At the DFT-LDA level, Pt (#194) (remark: doubtful: it includes the strain energy of another functional's geometry) shows an energy relative to fcc of 31.39 meV atom⁻¹. At the MEAM (force field) level, Ir (#166) shows an energy relative to fcc of 26.68 meV atom⁻¹. At the MEAM (force field) level, Pd (#166) shows an energy relative to fcc of 13.44 meV atom⁻¹. According to AM05, hcp Au (P63/mmc) (started as hcp) (remark: doubtful) has an energy relative to fcc of 3.46 meV atom⁻¹. According to hybrid DFT (HSE06), hcp Ca (remark: doubtful: it includes the strain energy of another functional's geometry) has an energy relative to fcc of 10.31 meV atom⁻¹. According to GFN1-xTB (tight binding), Rh (#166) has an energy relative to fcc of 32.34 meV atom⁻¹. At the DFT (r2SCAN) level, hcp Pb (P63/mmc) (started as C2/m) (remark: doubtful) shows an energy relative to fcc of 9.36 meV atom⁻¹. According to DFT (r2SCAN), Cu (Im-3m) (remark: doubtful) has an energy relative to fcc of 32.49 meV atom⁻¹.